According to r2SCAN, a random alloy of Ge1.111Si1.889N4 (P63/m) has an average Ge–N nearest-neighbor distance of 1.83 angstrom and an average Si–N nearest-neighbor distance of 1.74 angstrom.
According to r²SCAN+U, a (001)-oriented CoF6NaRb2 surface (Immm, orthorhombic) (NaCoF4 termination above F and, on the other side, F termination above 2 Rb) has an avg. surface energy γs of 0.48 J/m^2, an occupied surface-state level above the bulk VBM of 0.52 eV and a half the trace of the mean surface stress tensor (tensile positive) of 0.6 N/m.
At the r2SCAN level, a (010)-oriented AgAsF7 surface (Pnma, orthorhombic) (2 F termination above AgAsF3, from the bulk band edges) shows an electron affinity of 8.02 eV.
At the r2SCAN level, the (20-1) surface of monoclinic BaBiO3 (C2/m) (ending in half a plane of Bi over O) shows an outward displacement of the outermost Bi atoms relative to the slab centre of -0.21 angstrom.
According to HSE06, the V_O–V_O pair in cubic O3Sc2 has a trap level Et − Ev (+/0) of 4.41 eV, a trap depth Ec − Et (+/0) of 1.29 eV, a trap level Et − Ev (0/-) of 5.26 eV and a trap depth Ec − Et (0/-) of 0.43 eV.
According to r²SCAN+rVV10 with HSE06 band edges, P_S in stibnite S3Sb2 (Pnma, orthorhombic) (4c position, (x, y, z) = (0.38, 0.25, 0.56)) has a 0–0 transition energy for electron capture starting from charge state 0 of 1.40 eV, a relaxation energy for electron capture in charge state 0 of 0.45 eV, an average phonon energy ⟨ħω⟩ for electron trapping at a defect of charge 0 of 19 meV, a Huang–Rhys factor S (lower bound, electron capture, q = 0) of 24.0, a classical ΔEb for nonradiative electron capture at charge 0 of 0.50 eV and an Eem (radiative e⁻ capture, initial charge 0) of 0.95 eV.
According to r2SCAN, V_La^0 in Co5LaP3 (Cmcm, orthorhombic) (La-rich limit) has a defect formation energy of 4.56 eV.
At the r²SCAN+U level, a (001)-oriented FFeO3Te surface (P21/c, monoclinic) (O termination above Te) shows a magnetization integrated within the sphere around each topmost Fe atom of 3.96 Bohr magnetons.
According to r²SCAN+rVV10, Ga and Zn on each other's sites in defect chalcopyrite ZnGa2Te4 (I-4) (charge: 0) has a swap energy ΔE_swap for two nearby atoms of 0.25 eV.
At the HSE06 level, V_S in MgS (R3m, rhombohedral) (crystallographic site 3a located at 0, 0, 0.31) (remark: further charges may be stable) shows a trap level Et − Ev (2+/0) of 2.45 eV, a trap depth Ec − Et (2+/0) of 2.08 eV, a trap level Et − Ev (0/-) of 4.47 eV and a trap depth Ec − Et (0/-) of 0.06 eV.
According to HSE06, C on N's site next to a vacancy of B in BN (F-43m) (remark: C_N–v_B(+1) can rearrange into a lower defect; C_N–v_B can rearrange into a lower defect) has a total spin moment for q = +1 of 1 Bohr magnetons.
According to r²SCAN+rVV10, a (10-10)-oriented AuEuSb surface (P63/mmc, hexagonal) (Au (out of AuSb) termination above Sb (out of AuSb) and 2 Eu) has a magnetization integrated within the sphere around each topmost Eu atom of 6.87 Bohr magnetons.